r2SCAN run on La₂PdPtO₆ (No. 12) finished: enthalpy of formation = -2.2 eV atom⁻¹
r2SCAN+rVV10 run on C₅H₄NBr₃ (No. 12) finished: electron effective mass along b = 5.0 m₀, effective electron mass at 9° to the a* axis = 13 m₀, me* (9° from [001]) = 25 m₀
r2SCAN run on Y₂IrPt₃Ga₄ (No. 115) finished: per-atom electron population of the occupied Y(4d) states = 1.9, occupied Y 4d band centre relative to EF = -2.82 eV, per-atom electron population of the occupied Ir(5d) states = 8.1, occupied Ir 5d band centre relative to EF = -2.74 eV, per-atom electron population of the occupied Pt(5d) states = 8.9, occupied Pt 5d band centre relative to EF = -3.84 eV
r2SCAN run on ScMgGe (Pnma) finished: total magnetic moment per atom = 0.1 μ_B/atom